Compound	Space group	System	Theory	Result
Al2 Cd1 Mg1 Sc4	R-3m	neutral Al on the Cd site (AlCd), 32-site supercell	DFT (LDA)	N(E) within ~0.4 eV of EF 0.669 states/eV per atom
eta2-AlCu	C2/m	(100) surface, 15.9 Å film	DFT-PBE	N(E) within ~0.2 eV of EF 0.294 states/eV per atom